Task: estimate the r²SCAN+rVV10//rev-vdW-DF2 result for the reaction Al(iPr-amd)I2* → Al(iPr-amd)I* + I* on Al-terminated θ-CuAl2(001) (iPr-amd: N,N'-diisopropylacetamidinate) (remark: the same calculation in rev-vdW-DF2 missed its lab check).
Answer: activation barrier from the adsorbed reactant 0.14 eV and energy of the transition state relative to the gas-phase reactant -1.36 eV